compound; space group; case; functional; result
orthorhombic FeIr3Ag2Rh10; Pmm2; dopants on nearby sites; BEEF-vdW; "density of states within about 0.4 eV of the Fermi level 1.260 states/eV per atom; spin polarisation near the Fermi level -4.38 %; largest spin moment on one atom 3.080 μB"
monoclinic Co3NiP4; Pm; neutral phosphorus monovacancy (next to 5 Co and 1 Ni), simulation box of 32 atoms; PBEsol; density of states within about 0.4 eV of the Fermi level 0.483 states/eV per atom